{"formula": "Ge(100)-(2×1) with each dimer capped by two H, one per atom, plus 1.6 adsorbed O per nm²", "case": "removal of one surface atom as GeO(g), 1.28 nm² cell", "xc": "RPBE//r2SCAN+rVV10", "remark": "not checked against measurements; a rebuilt layer, which a real surface needn't reach; an upper bound", "minimum removal energy over the sites sampled, any ligands coming from the surface [eV]": 2.81}
{"formula": "hexagonal 4H-SiC(11-20), initially bare, with O adsorbed at 7.5 per nm²", "case": "removal of one surface atom as CO2(g), 1.07 nm² cell", "xc": "r2SCAN+rVV10", "remark": "not checked against measurements; a rebuilt layer, which a real surface needn't reach; an upper bound", "minimum removal energy over the sites sampled, any ligands coming from the surface [eV]": 5.55}